[PBEsol] Hf3N4 (space group C2/m) (remark: doubtful): static relative permittivity = 43 [expt.: Hf3N4 (amorphous): static permittivity = 30 (film, grown by atomic layer deposition)]
[PBEsol] strontium calcium bismuth sulfide (Sr2Ca2Bi2S) (space group No. 139) (remark: doubtful): static relative permittivity = 30
[r²SCAN] ordered Ga0.4Al0.6P0.6As0.4 (space group No. 44), at 3 GPa: static relative permittivity = 10
[r²SCAN] SrLa2SnO6 (space group R-3), -3% uniaxial strain along [11-20]: static relative permittivity = 21
[PBEsol] AlB4N5 (space group No. 44): static relative permittivity = 8
[PBEsol] Be2HF3 (space group No. 5): static relative permittivity = 3
[PBEsol] ZnCdSSe (space group Cm), +1% biaxial strain in the (001) plane, other dimensions held (remark: doubtful): static relative permittivity = 10
[PBEsol] ordered ZnSi0.75Ge0.25N2 (space group No. 1), at 1.5 GPa: static relative permittivity = 10
[r²SCAN] ordered LiSn0.5Ge0.5Se1.5S0.5 (space group No. 8), ε_biax = -1.6% in the (100) plane: static relative permittivity = 20
[r²SCAN] ordered NaSbS0.5TeSe0.5 (space group No. 1) (remark: doubtful): static relative permittivity = 23
[r²SCAN] CaZnSi2N4 (space group No. 82): static relative permittivity = 12
[r²SCAN] silver titanium fluoride (Ag3TiF7) (space group No. 160): static relative permittivity = 9
[PBEsol] barium lanthanum tantalum oxide (Ba2LaTaO6) (space group No. 148): static relative permittivity = 51 [expt.: Ba2LaTaO6 (phase not stated): static permittivity = 37.1 (ceramic, microwave frequency)]
[r²SCAN] Au2MgSiO4 (space group No. 12) (remark: doubtful): static relative permittivity = 13
[PBEsol] zinc hafnium nitride (ZnHfN2) (space group No. 122), ε_biax = +0.8% in the (001) plane: static relative permittivity = 12
[PBEsol] calcium indium oxide (CaIn2O4) (space group No. 11): static relative permittivity = 14